First-principles data

When SiH$_{2}$Cl$_{2}$(ads) → SiHCl$_{2}$(ads) + H(ads) on Me-amd-precovered (1.9 nm⁻²) Ni/Si-terminated NiSi(111) (1.54 nm² cell, Me-amd: N,N'-dimethylacetamidinate) is calculated with harmonic transition-state theory on r2SCAN+rVV10//rev-vdW-DF2 (remark: the same calculation in rev-vdW-DF2 missed its lab check on clean surfaces' barriers; the barrier may be too high, as the path starts above the reactants' lowest state; the layer rearranges into a higher form than its reference, and a lower one may exist; the search may have missed a lower arrangement of the layer; the saddle is mainly another motion than the bond's breaking), the log10 of the reaction probability per collision from the gas (300 °C, if the layer doesn't block it) is -3.4.

We ran LAK on r2SCAN geometries on GaSb (F-43m) with 6.25% of the Ga atoms replaced by Sn (1.1×10²¹ cm⁻³) (periodically arranged neutral impurities, cell dimensions from r2SCAN+rVV10 for the undoped crystal, no spin-orbit interaction) (remark: not checked against measurements) and found that its dopant scattering potential for electrons (rms matrix element times cell volume, between states 1.03 Å⁻¹ apart and 0.17 eV from the band edge) is 46 eV Å³.

When an O atom (bonded to 3 Ga; 2.59 Å from the defect) at an O vacancy with one H 2.2 Å away (charge -1; as H on metal; the missing O was bonded to 3 Ga; the metals nearest to the vacant site are Ga at 1.5 Å, Ga at 1.6 Å, Ga at 2.2 Å, In at 3.2 Å and Ga at 3.4 Å) in amorphous InGaO_x (In/Ga = 1/5) is calculated with LAK on r2SCAN geometries (remark: such values missed their lab check; a learned potential made the glass; metals trap two of the electrons, and in HSE06 such forms are almost never as stable as charge +1), the quadrupole coupling C_Q of ¹⁷O is 5.82 MHz.

We ran HSE06 + one-dimensional multiphonon theory on a Cr$_\text{La}$ center in hexagonal La$_{2}$O$_{3}$ (space group P$\bar{3}$m1, #164) (net magnetization 4 μB (q = -1), 5 μB (q = -2), metastable geometry for q = -1) (remark: one charge is never the lowest (negative U); the spin is unsure; such values missed their lab check badly, and real capture can be far faster) and found that its direct multiphonon capture cross-section at 300 K (electron capture at charge -1) is 1.1e-15 cm², its direct multiphonon capture cross-section at 150 K (electron capture at charge -1) is 5.6e-16 cm², its direct multiphonon capture cross-section at 450 K (electron capture at charge -1) is 1.3e-15 cm², its direct multiphonon capture coefficient at 300 K (electron capture at charge -1) is 1.2e-08 cm³/s and its activation energy of the capture cross-section near 300 K (electron capture at charge -1) is 0.02 eV.

We ran r2SCAN+rVV10 on an Y adatom on Pt(100) and found that its energy change on exchange with a surface atom is -0.169 eV.

When the gas-phase silylation Cu(iPr-amd) + SiH2Cl2 → Cu(SiHCl2) + HiPr-amd (HiPr-amd: N,N'-diisopropylacetamidine, iPr-amd: N,N'-diisopropylacetamidinate) is calculated with ωB97M-V//ωB97X-D3(BJ) (remark: not checked against measurements; the saddle lies below the separated products), the activation enthalpy at 298 K (from separated reactants, singlet path) is -22.0 kJ/mol.

When Mg,W co-doped antipolar orthorhombic Pbca Hf$_{0.5}$Zr$_{0.5}$O$_{2}$ with 3.12% Mg and 3.12% W on the cation sites (0 GPa, Hf$_{15}$Zr$_{15}$MgWO$_{64}$ quasirandom supercell, single configuration) is calculated with r2SCAN+rVV10, the effective coordination number of W is 6.6, the mean bond length of W is 1.982 Å, the effective coordination number of O is 3.4 and the mean bond length of O is 2.129 Å.

We ran r²SCAN on the recoil ejection of Ge from the surface of bare (100) face of Ge with tilted dimers in p(2×2) periodicity (Ge recoil launched 50° from the outward surface normal at a random unobstructed azimuth, the Ge being outermost with 3 Ge-Ge bonds to the surface, 1.28 nm² simulation cell, 0 K) (remark: this method missed its lab check on differences between elements' cohesive energies) and found that its frozen-atom removal energy (to take neutral Ge far away with every atom frozen) is 5.15 eV.

When a Mo$_\text{i}$ center in stibnite Sb$_{2}$S$_{3}$ is calculated with r2SCAN+rVV10 (remark: the spin is unsure; a lower state may be missing), the unpaired electrons (charge -4) is 2.

We ran RPBE on r2SCAN geometries on one impact of a neutral 35 eV Ar atom on reconstructed F-terminated amorphous Al$_{2}$O$_{3}$ (θ$_{i}$ = 0°, b = 1.32 Å from F at +0.7 Å and 1.45 Å from Al at −0.5 Å relative to the top, T$_{slab}$ = 0 K, at max force on the projectile) (remark: not checked against measurements; one trajectory, not a mean; a learned potential made the glass) and found that its potential energy (relative to the slab at rest and the projectile far away) is 11.21 eV.

When an O atom (bonded to 3 In and 1 Zn; to 3 In without the defect; 2.27 Å from the defect) at interstitial H (charge -1; as a hydroxyl; nearest metals Zn at 2.4 Å, Zn at 2.6 Å, Ga at 2.7 Å, In at 2.7 Å and In at 3.0 Å) in amorphous In-Ga-Zn oxide (In:Ga:Zn = 3:2:1) is calculated with r²SCAN (remark: not checked against measurements; a learned potential made the glass; metals trap two of the electrons, and in HSE06 such forms are almost never as stable as charge +1; includes a lasting rearrangement of the glass; without the cell's charged background, about 0.2 eV higher per unit of positive charge; with the core hole its sign may differ), the initial-state O 1s binding-energy shift (relative to its element's mean in the defect-free film) is 0.07 eV and the initial-state O 1s binding-energy shift (relative to the same atom without the defect) is 0.16 eV.

When lanthanum on a rhenium site at an I2-type (0001) stacking fault in Re (space group P6$_{3}$/mmc, #194) is calculated with r²SCAN, the Bader charge of La (on the site nearest the fault plane) is 0.94 e, the distance from La to its nearest atom (on the site nearest the fault plane) is 2.921 Å, the Bader charge of La (far from the fault) is 0.79 e, the distance from La to its nearest atom (far from the fault) is 2.877 Å and the relaxation volume (far from the fault) is 11.6 Å³.